HSE06@PBE gives an AlSb(110) slab (8.8 Å film) a conduction band minimum below the vacuum level of 3.8 eV. Experimentally, it has an electron affinity of 3.65 eV (single crystal, (110) face, photoelectric threshold minus gap).
r2SCAN+D4 gives a Cd₃SeTe₂(010) slab in Imm2 (20.6 Å film) a conduction band minimum below the vacuum level of 4.3 eV.
DFT-LDA predicts that the (010) surface of Cd2SiO4 in Pbam (14.6 Å film) has a conduction band minimum below the vacuum level of 4.7 eV.
rVV10 predicts that a 2D form of Hf₂Sn₂Se₃S₅ in Cm (1 layer) (remark: doubtful) has a conduction band minimum below the vacuum level of 6.3 eV.
r²SCAN predicts that a beta-KBiS₂(10-10) slab (4.8 Å film) has a conduction band minimum below the vacuum level of 3.4 eV.
HSEsol gives the (010) surface of In3PAsSb in Imm2 (8.9 Å film) a conduction band minimum below the vacuum level of 3.9 eV.
GGA-PBE gives a SnGe₃(11-20) slab in R3m (8.3 Å film, hydrogen-capped) a conduction band minimum below the vacuum level of 3.7 eV.
DFT-LDA gives an In₂PAs(110) slab in I-42d (6.3 Å film) a conduction band minimum below the vacuum level of 4.7 eV.
GGA-PBE gives the (11-20) surface of Pb2SSe in R-3m (4.3 Å film) a conduction band minimum below the vacuum level of 3.2 eV.
r²SCAN gives a fluorite-type BaCl₂(111) slab (12.5 Å film) a conduction band minimum below the vacuum level of 1.3 eV.
GGA-PBEsol gives the (11-20) surface of MgZn2S2Se in P3m1 (3.9 Å film) a conduction band minimum below the vacuum level of 3.3 eV.
GGA-PBEsol predicts that a tetragonal SrTiO₃(100) slab in I4/mcm (11.0 Å film) has a conduction band minimum below the vacuum level of 3.8 eV. Measurements on SrTiO3 (Pm-3m) find an electron affinity of 3.9 eV.
vdW-DF-cx predicts that a BaSrO₂(11-20) slab in R-3m (9.6 Å film) has a conduction band minimum below the vacuum level of 0.4 eV.
SCAN predicts that a (001)-oriented surface of clausthalite (PbSe) (9.3 Å film) has a conduction band minimum below the vacuum level of 3.7 eV. In experiments on PbSe (Fm-3m), the electron affinity is 4.2 eV.
PBE+D3(BJ) predicts that a 2D form of BiSbS₂I₂ in Pmn2₁ (1 layer) has a conduction band minimum below the vacuum level of 3.9 eV.
HSE06+D3(BJ) gives Te_S in a sheet of InS (1 in 18) (remark: doubtful) a conduction band minimum below the vacuum level of 4.0 eV.
r²SCAN predicts that the (11-20) surface of ScZn2Te3H in P-6m2 (9.7 Å film) has a conduction band minimum below the vacuum level of 4.2 eV.
r²SCAN gives a Pb₃SSe₂(11-20) slab in P-3m1 (8.7 Å film) a conduction band minimum below the vacuum level of 3.4 eV.
GGA-PBE predicts that the (010) surface of K2PbSiTe4 in C2/m (4.2 Å film) has a conduction band minimum below the vacuum level of 3.1 eV.
PBE+D3(BJ) gives a sheet of PtS2 in P-3m1 (4 layers) a conduction band minimum below the vacuum level of 4.9 eV.
GGA-PBEsol predicts that a chalcopyrite CuGaSe₂(110) slab in I-42d (5.9 Å film) has a conduction band minimum below the vacuum level of 4.8 eV. As measured, CuGaSe2 (I-42d) has an electron affinity of 4 eV.
r2SCAN+D3(BJ)-ATM predicts that a 2D form of WSTe in Cm (2 layers) (remark: doubtful) has a conduction band minimum below the vacuum level of 4.3 eV.
DFT-LDA gives a 2D form of MgGeSi₂O₆ in R3 (2 layers) (remark: doubtful) a conduction band minimum below the vacuum level of 1.1 eV.
GGA-PBEsol predicts that the (110) surface of 3C-SiC in F-43m (9.2 Å film, hydrogen-capped) has a conduction band minimum below the vacuum level of 3.2 eV.
HSE06@PBE predicts that a NaSbSeTe(11-20) slab in R3m (4.2 Å film) has a conduction band minimum below the vacuum level of 2.7 eV.
HSE gives a monoclinic In₂Ge₂O₇(110) slab (5.3 Å film) a conduction band minimum below the vacuum level of 5.5 eV.
HSE06@PBE gives a BaPCl(010) slab in Cc (4.7 Å film) a conduction band minimum below the vacuum level of 2.2 eV.
GGA-PBEsol gives a slab cut parallel to the (110) plane of AlAs (about 10 Å thick, with Sb for the outermost As) a conduction band minimum below the vacuum level of 4.5 eV.
GGA-PBEsol gives an In₅GaN₆(10-10) slab in P31m (10.4 Å film) a conduction band minimum below the vacuum level of 4.9 eV.
HSE gives a 2D form of rhombohedral CrCl₃ (2 layers) a conduction band minimum below the vacuum level of 4.5 eV.
PBE+D3(BJ) predicts that a 2D form of beta-V₂O₅ (1 layer) has a conduction band minimum below the vacuum level of 7.3 eV. Experimentally, V2O5 (Pmmn) has an electron affinity of 6.46 eV.
r²SCAN predicts that a CdZn₂Te₃(100) slab in I-4m2 (11.0 Å film) has a conduction band minimum below the vacuum level of 3.5 eV.